Simulation summary

| formula | system | functional | remark | ZPE contribution to the activation energy [eV] |
|---|---|---|---|---|
| bare Ge(100)-p(2×2), buckled-dimer reconstruction | reaction SiCl3* → SiCl2* + Cl* (further dissociation; following Si2Cl6 → SiCl3* + SiCl3*; the grafted Si is bonded to one Ge of the surface; SiCl3 = trichlorosilyl), 1.28 nm² surface cell | r²SCAN+rVV10 | the saddle may be that of another motion | -0.03 |